Task: estimate the PBEsol+D3(BJ) result for a Zn substitutional on Ga in In2Al3GaN6 (space group P3m1, No. 156) (1 in 4) (remark: doubtful: it includes the strain energy of another functional's geometry).
Answer: substitution energy E_sub 2.2 eV

Task: estimate the DFT (r2SCAN) result for a Ba substitutional on Sr in cubic perovskite TiSrO3 (1 in 8) (remark: doubtful: the cell's symmetry or starting geometry may have kept it from a lower structure).
Answer: substitution energy E_sub 0.3 eV

Q: What does LAK give for a C substitutional on H in delta-NbH2 (1 in 16) (remark: doubtful: it includes the strain energy of another functional's geometry)?
A: The substitution energy E_sub is 1.6 eV.

Q: What does MACE-MPA-0 (machine-learned potential) give for Al substituting for Si (site 4 of 4) in SiGe (space group Pm) (1 in 16)?
A: The substitution energy E_sub is 0.3 eV.

Task: estimate the DFT-PBEsol result for a Pd substitutional on Ni in AlNi (space group R-3m, No. 166) (under +1.6% of biaxial strain in the (0001) plane ({111} on the underlying cubic axes), 1 in 16) (remark: doubtful: it includes the strain energy of another functional's geometry).
Answer: substitution energy E_sub -0.6 eV

Task: estimate the PBE+D3(BJ) result for an As substitutional on S (site 7 of 7) in ordered SnS1.75Se0.25 (space group P3m1, No. 156) (1 in 21).
Answer: substitution energy E_sub 2.0 eV

Task: estimate the PET-OMAD-S (machine-learned potential) result for a P substitutional on Se in Mo3KSe3 (space group P63/m, No. 176) (1 in 12).
Answer: substitution energy E_sub 0.8 eV

Task: estimate the PET-OMat-S (machine-learned potential) result for a vanadium substitutional on Si (site 1 of 2) in GeSi2N4 (space group P21/m, No. 11) (1 in 8).
Answer: substitution energy E_sub 1.7 eV